Calculated properties

the barium lanthanum nickel arsenide BaLaNi2As2 (P-3m1) was studied in r2SCAN meta-GGA, where its average volume per atom equals 22 Å^3/atom.